| Formula | Symmetry | Functional | Log moment slope with log volume | Hydrostatic bulk modulus [GPa] |
|---|---|---|---|---|
| La5Si2Sb | I4/mcm, No. 140 | DFT-r2SCAN | 1.02 | 50.0 |